Within DFT (r2SCAN), Mg substituting for Sc in ScIn2AlN4 [Amm2] (1 in 4) is found to have a ΔE_sub of 3.73 eV.

A Zn substitutional on Al (next to 1 Ag, 6 Al and 5 Cu) in Ag₃Cu₂Al₅ [Cm] (substitution level 1/15) was studied in DFT (r2SCAN), where its ΔE_sub equals -0.07 eV.

Within r2SCAN+D3(BJ)-ATM, a Ge substitutional on Si (5-fold site) in SrCuSi₃ [I4mm] (substitution level 1/27) is found to have a ΔE_sub of 0.04 eV.

An In substitutional on Sn (site 1 of 2) in SnSi₃C₂Ge₂ [Pm] (substitution level 1/4) was studied in DFT (PBEsol), where its ΔE_sub equals -0.08 eV.

A Fe substitutional on Ge in Hf₃Ge₂ [P4/mbm] (substitution level 1/12) was studied in DFT (r2SCAN), where its ΔE_sub equals 2.50 eV.

Within MACE-MPA-0 (machine-learned potential), a Ge substitutional on Si (next to 2 Ni) in HfPt₂NiSi₄ [Pm] (substitution level 1/16) is found to have a ΔE_sub of 0.43 eV.

A Sb substitutional on Ti in B27 titanium monosilicide (substitution level 1/16) was studied in SevenNet-0 (machine-learned potential), where its ΔE_sub equals 3.48 eV.

Within r2SCAN+SOC, Sn substituting for Sb in Sr2Rh5Sb4 [Fmmm] (1 in 12) (remark: doubtful: it includes the strain energy of another functional's geometry) is found to have a ΔE_sub of 0.01 eV.